Computed values

We ran HSE12 on the (110) tetragonal NiPd₂Pt₂Fe₅ surface (P4mm, No. 99) (film thickness 5.6 Å) (remark: doubtful) and found that its spin polarisation near the Fermi level is -1.19 %.
When v(Rh)× (4-fold site) in tetragonal Rh₅FeTi₂B₂ (P4/mbm, No. 127) (40 atoms/cell) is calculated with mBEEF (remark: doubtful), the spin polarisation near the Fermi level is -10.75 % and the net spin moment of the cell is 19.41 μB.
We ran r2SCAN meta-GGA on Cu(Cd) (site 3 of 4) in tetragonal ZnCd₇O₈ (P4/mmm, No. 123) (1/14 substitution) and found that its spin polarisation near the Fermi level is -59.37 %.
When the (11-20) surface of IrCo2 (P-6m2) (3.9 Å film) is calculated with HSE06 hybrid DFT (remark: not the ground state; doubtful: the run may have ended in a false, metastable or unconverged electronic or spin state), the spin polarisation near the Fermi level is 31.05 % and the largest spin moment on one atom is 2.305 μB.
When the (110) tetragonal Al₃ZnCo₂ surface (P4/mmm, No. 123) (film thickness 6.1 Å) is calculated with r2SCAN+rVV10 (remark: doubtful), the spin polarisation near the Fermi level is -4.00 %.
We ran MS0 on Lu(V) in B2 RuV (25% Lu-doped) (remark: doubtful) and found that its spin polarisation near the Fermi level is 54.83 %, its net spin moment of the cell is 1.858 μB and its largest spin moment on one atom is 0.852 μB.
We ran DFT-LDA on the (110) surface of Fe2AlSi (P4/mmm) (3.9 Å film) (remark: doubtful) and found that its spin polarisation near the Fermi level is -62.77 %.
When VCr3Al5 (Imm2) is calculated with DFT-LDA, the spin polarisation near the Fermi level is -4.49 % and the largest spin moment on one atom is 1.108 μB.
When the (311) L12 Pd₃Fe surface (film thickness 5.8 Å) is calculated with AM05 (remark: doubtful), the spin polarisation near the Fermi level is -50.49 %.
When the (100) tetragonal Hg₅Mn₂ surface (P4/mbm, No. 127) (film thickness 4.9 Å) is calculated with HSEsol (remark: doubtful), the spin polarisation near the Fermi level is -27.49 %.
When Va(V)× (4-fold site) in rhombohedral Al₂Mn₂V₃ (R-3m, No. 166) (28 atoms/cell) is calculated with MGGAC (remark: doubtful: the cells may be in different spin or electronic states, so their differences needn't come from the stated change), the spin polarisation near the Fermi level is 3.27 % and the net spin moment of the cell is 12.16 μB.
When Al(Ge) (next to 6 Fe and 3 Ta) in hexagonal FeTaGe (P-62m, No. 189) (11.1% Al-doped) is calculated with HSE06 hybrid DFT, the spin polarisation near the Fermi level is 12.31 % and the largest spin moment on one atom is 2.636 μB.
We ran DFT-LDA on the (101) tetragonal Co₂Sr₃O₄Cl₂ surface (I4/mmm, No. 139) (film thickness 7.6 Å) (remark: doubtful) and found that its spin polarisation near the Fermi level is -90.22 %.
We ran r2SCAN meta-GGA on Co(S)× in pyrite cobalt disulfide (24 atoms/cell) (remark: doubtful: the average over energy may be far from the value at the Fermi level itself, and can even change the other way) and found that its spin polarisation near the Fermi level is 66.32 %.
When the (100) surface of ErMn2Si2 (I4/mmm) (3.8 Å film) is calculated with DFT (PBEsol), the spin polarisation near the Fermi level is -61.74 % and the largest spin moment on one atom is 2.510 μB.
When the (10-10) hexagonal InPt₂Gd surface (P6₃/mmc, No. 194) (film thickness 3.9 Å) is calculated with r2SCAN meta-GGA (remark: doubtful), the spin polarisation near the Fermi level is 9.86 %.